zinc-blende SiGe (F-43m), +0.5% biaxial strain in the (111) plane / HSEsol / calculated smallest direct gap 2.386 eV
ordered MgS0.8Se0.2 (R3m, rhombohedral) / hybrid DFT (HSE06) / calculated smallest direct gap 3.750 eV
ordered LiGaSe1.5Te0.5 (C2, monoclinic), (010) plane strained biaxially by +2%, remaining dimensions unchanged / optB88-vdW / calculated smallest direct gap 1.810 eV
ordered Sn0.5Ge0.5O2 (I-4m2, tetragonal) / hybrid DFT (HSE06) / calculated smallest direct gap 3.827 eV
Cd2HgZnS4 (P3m1) / hybrid DFT (HSE06) / calculated smallest direct gap 1.667 eV
ordered Cs0.5Na0.5MgAs (P4mm, tetragonal) / hybrid DFT (HSE06) / calculated smallest direct gap 1.479 eV
Pb2TeBr2 (R-3m, rhombohedral), constrained to the Pb2TeI2 lattice / hybrid DFT (HSE06) / calculated smallest direct gap 2.293 eV
ordered In0.5Al2.5N2As (R3, rhombohedral), +1.6% isotropic strain within the (0001) plane / GW (G0W0 from r2SCAN) / calculated smallest direct gap 2.594 eV